| crystal | space group | case | method | remark | result |
|---|---|---|---|---|---|
| MgNi2Ga | - | (110) film, about 8 Å thick | PBEsol | doubtful | density of states within about 0.2 eV of the Fermi energy 0.487 states/eV per atom |
| (100) Y4SiAs2Se surface | I-4m2 | film thickness 5.7 Å | SOGGA | - | density of states within about 0.2 eV of the Fermi energy 0.089 states/eV per atom |
| (0001) Mg2CoSn surface | P6_3/mmc | film thickness 8.6 Å | r2SCAN | - | density of states within about 0.2 eV of the Fermi energy 0.465 states/eV per atom |
| Ti2Ni2CuAl5 | P4/mbm | (100) surface, 4.3 Å film | HSE06 | - | density of states within about 0.2 eV of the Fermi energy 0.547 states/eV per atom |
| Ti2Ge | I4/mcm | (101) surface, 15.6 Å film | WC | - | density of states within about 0.2 eV of the Fermi energy 0.759 states/eV per atom |
| ordered MoSe1.5Te0.5 | Pm | two-dimensional crystal, 3-layer slab | r²SCAN+rVV10 | - | density of states within about 0.2 eV of the Fermi energy 0.156 states/eV per atom |
| (10-11) PrAl2Si2 surface | P-3m1 | film thickness 6.4 Å | PBEsol+SOC | - | density of states within about 0.2 eV of the Fermi energy 1.481 states/eV per atom; maximum local spin moment 1.999 Bohr magnetons; maximum absolute site-resolved orbital moment m_orb 1.509 Bohr magnetons |
| (010) titanium aluminide surface | Pmma | film thickness 9.7 Å | r2SCAN | - | density of states within about 0.2 eV of the Fermi energy 1.062 states/eV per atom |